First-principles data

r²SCAN predicts that the 4H polytype of SiC containing 10^20.1 Al dopant atoms/cm³ after growth at 2200 °C in a 10^0 bar hydrogen ambient with anion share 1 (remark: hydrogen from H2 or its compound with the anion, whichever gives it the lower chemical potential) has a log10 of the hole concentration in cm⁻³ of 19.57, a log10 of the compensating charge density in cm⁻³ of 15.45 and a chemical-potential supersaturation of -0.588 eV.